## CuAl5, (110) film, about 9 Å thick ({111} on the underlying cubic axes), with In for the outermost Al
HSEsol results
calculated band gap: 0.00 eV

## ZnHg3V4O14 (C2)
DFT-HSE06 results
calculated band gap: 3.15 eV